When an In atom (bonded to 4 O; to 5 O without the defect; 2.49 Å from the defect) at an O vacancy (charge +2; the missing O was bonded to 2 In and 1 Ga; nearest metals In at 1.9 Å, In at 2.5 Å, Ga at 2.7 Å, Ga at 3.4 Å and In at 3.8 Å) in amorphous InGaZnO4 of low density (4.75 g/cm³) is calculated with r2SCAN meta-GGA (remark: not checked against measurements; a learned potential made the glass; without the cell's charged background, about 0.2 eV higher per unit of positive charge; with the core hole its sign may differ), the initial-state In 1s binding-energy shift (relative to its element's mean in the defect-free film) is 0.56 eV and the initial-state In 1s binding-energy shift (relative to the same atom without the defect) is 0.55 eV.